Computed values

Crystal  Space group  Case  Method  Remark  Result
alpha-Al2O3  R-3c  Cr on Al's site, charge +2, spin 1/2, about C1 symmetry, nucleus: Al with 6 O at 1.82 to 2.05 Å, 2.84 Å from the atom with the most spin  DD-PBE0 on HSE06 geometries  the sign means little, as η is near 1  ²⁷Al nuclear quadrupole coupling constant (NQCC) 2.81 MHz
wurtzite aluminum nitride  -  Cr(Al), charge +2, spin 1/2, about Cs symmetry, nucleus: Al with 4 N at 1.87 to 1.97 Å, 3.16 Å from the atom with the most spin, mean of 2 alike  r2SCAN on HSE06 geometries  -  ²⁷Al nuclear quadrupole coupling constant (NQCC) 7.59 MHz; ∫(ρ↑ − ρ↓) dV over the atom's Voronoi cell 0.006 electrons